Computed values

With HSE06 hybrid DFT, we obtain for infinite-layer CaCuO2 (-1.5% uniaxial strain along [110]) a mean atomic volume of 11.6 Å³ per atom.
Calculations on orthorhombic Al2 B4 N3 P3 [C222, orthorhombic] (+3% uniaxial strain along [100], other dimensions held) with mBJ yield a calculated minimum direct band gap of 1.444 eV.
With GGA-PBEsol, we obtain for rhombohedral Ge3 S2 Se2 Sn1 [R3m, rhombohedral] (at 3 GPa) a unit-cell parameter a of 3.856 angstrom, a c-axis lattice parameter of 38.33 angstrom, a D_calc of 5.638 g/cm³, a nearest-neighbor distance averaged over all atoms of 2.668 angstrom, a minimum first-shell coordination distance d_min of Sn of 2.735 angstrom and a longest center-to-vertex distance in the Sn coordination polyhedron of 2.735 angstrom.
Calculations on hexagonal Al1 Ir1 Y1 [P-62m, hexagonal] with WC yield a ΔHf of -0.91 eV atom⁻¹.
Calculations on tetragonal Ga2 S2 Se1 [I4_1md, tetragonal] with r2SCAN meta-GGA yield an isotropic average of the lattice thermal conductivity tensor at 300 K of 4.554 W m⁻¹ K⁻¹, a phonon thermal conductivity κph in the plane normal to c at 300 K of 4.688 W m⁻¹ K⁻¹, a lattice thermal conductivity parallel to c (300 K) of 4.287 W m⁻¹ K⁻¹ and an isotopically pure lattice thermal conductivity κ_pure at 300 K, averaged over x, y and z of 4.623 W m⁻¹ K⁻¹.
Calculations on trigonal Ag2 Ca3 [P-3m1, trigonal] with DFT-LDA yield a ΔHf of -0.24 eV atom⁻¹.
With SCAN+rVV10, we obtain for TaS2H [R3m] a ΔHf of -1.00 eV atom⁻¹.
With GGA-PBEsol, we obtain for tetragonal As1 Ca1 Sc1 [P4/nmm, tetragonal] a mean atomic volume of 22.7 Å³ per atom.